Simulation summary

tantalum molybdenum nitride (TaMo$_{2}$N$_{3}$) (space group P-3m1, #164), -1.5% biaxial strain in the (10-10) plane; DFT (PBE); density of states within about 0.4 eV of the Fermi energy 0.404 states/eV per atom
ZrWMo$_{2}$Se$_{2}$Te$_{6}$ (space group Pm, #6), at 2 GPa; rev-vdW-DF2; density of states within about 0.4 eV of the Fermi energy 0.438 states/eV per atom
tungsten cobalt phosphide (W$_{4}$CoP) (space group P4/mcc, #124), on the lattice of Nb4CoP; DFT-LDA; density of states within about 0.4 eV of the Fermi energy 0.627 states/eV per atom
titanium vanadium cobalt silicide (TiVCo$_{2}$Si$_{2}$) (space group Pmn2$_{1}$, #31), -0.75% biaxial strain in the (001) plane; DFT (PBE); density of states within about 0.4 eV of the Fermi energy 0.802 states/eV per atom; energy relative to the unstrained structure 1.482 meV atom⁻¹; average in-plane stress (tensile positive) -2.597 GPa
intermetallic Ru$_{7}$Rh$_{2}$Pt$_{5}$ (space group P3m1, #156), +2.4% biaxial strain in the (10-10) plane, other dimensions held; DFT (PBEsol); density of states within about 0.4 eV of the Fermi energy 1.243 states/eV per atom; energy relative to the unstrained structure 32.54 meV atom⁻¹; average in-plane stress (tensile positive) 14.61 GPa
Ni3Sn2 (space group Pnma); vdW-DF-C09; density of states within about 0.4 eV of the Fermi energy 0.558 states/eV per atom
Co3Te4 (space group Fd-3m); DFT (PBE); density of states within about 0.4 eV of the Fermi energy 0.662 states/eV per atom
lithium scandium chromium oxide (LiScCr$_{2}$O$_{4}$) (space group Pmmm, #47); DFT (PBE); density of states within about 0.4 eV of the Fermi energy 0.420 states/eV per atom; maximum spin magnetic moment on a single atom 2.462 Bohr magnetons
Fe7Co4Ni3 (space group P4/mmm); r2SCAN meta-GGA; density of states within about 0.4 eV of the Fermi energy 0.614 states/eV per atom; spin polarization near the Fermi level -57.52 %; maximum spin magnetic moment on a single atom 3.141 Bohr magnetons
intermetallic AgCuSn$_{2}$ (space group P3m1, #156); r2SCAN meta-GGA; density of states within about 0.4 eV of the Fermi energy 0.314 states/eV per atom
intermetallic YCu$_{4}$Al$_{8}$ (space group I4/mmm, #139); r2SCAN meta-GGA; density of states within about 0.4 eV of the Fermi energy 0.240 states/eV per atom
GaB$_{5}$N$_{5}$P (space group P3m1, #156); r2SCAN meta-GGA; density of states within about 0.4 eV of the Fermi energy 0.246 states/eV per atom
PbPdO2 (space group Imma); AM05; density of states within about 0.4 eV of the Fermi energy 0.099 states/eV per atom
intermetallic TiAlNb$_{5}$Ru$_{7}$ (space group Amm2, #38); DFT-LDA; density of states within about 0.4 eV of the Fermi energy 0.750 states/eV per atom
TaSiC$_{2}$ (space group Pm, #6), +2% biaxial strain in the (001) plane; DFT-LDA; density of states within about 0.4 eV of the Fermi energy 0.288 states/eV per atom; average in-plane stress (tensile positive) 7.672 GPa
Co$_{6}$GeSi$_{5}$ (space group Pmm2, #25); PBE+D2; density of states within about 0.4 eV of the Fermi energy 0.673 states/eV per atom; spin polarization near the Fermi level -6.56 %; maximum spin magnetic moment on a single atom 0.454 Bohr magnetons
RhS2 (space group Pa-3); DFT (PBEsol); density of states within about 0.4 eV of the Fermi energy 0.705 states/eV per atom
chromium tungsten nitride (CrWN$_{2}$) (space group P3m1, #156), P3m1 order with 6% unlike pairs; WC; density of states within about 0.4 eV of the Fermi energy 0.556 states/eV per atom
tantalum tungsten molybdenum nitride (TaW$_{3}$Mo$_{2}$N$_{6}$) (space group P3m1, #156); SCAN; density of states within about 0.4 eV of the Fermi energy 0.486 states/eV per atom
magnesium cobalt germanide (MgCo$_{6}$Ge$_{6}$) (space group P6/mmm, #191); DFT (PBEsol); density of states within about 0.4 eV of the Fermi energy 0.570 states/eV per atom
intermetallic Mn$_{9}$InGa$_{2}$ (space group P-62m, #189), +2% biaxial strain in the (0001) plane; SCAN; density of states within about 0.4 eV of the Fermi energy 0.991 states/eV per atom; spin polarization near the Fermi level 24.57 %; maximum spin magnetic moment on a single atom 3.196 Bohr magnetons
SnSi$_{5}$Ge$_{5}$C (space group Pm, #6), +2% uniaxial strain along [100], other dimensions held; r2SCAN meta-GGA; density of states within about 0.4 eV of the Fermi energy 0.085 states/eV per atom; energy relative to the unstrained structure 4.012 meV atom⁻¹; axial stress under uniaxial loading (tensile positive) 3.155 GPa
zirconium aluminum antimonide (Zr$_{5}$AlSb$_{3}$) (space group P6$_{3}$/mcm, #193); WC; density of states within about 0.4 eV of the Fermi energy 0.492 states/eV per atom
MnFe2Pd2Ni7 (space group Pmm2), -0.8% uniaxial strain along [010]; TPSS; density of states within about 0.4 eV of the Fermi energy 0.708 states/eV per atom; spin polarization near the Fermi level -46.59 %; maximum spin magnetic moment on a single atom 3.623 Bohr magnetons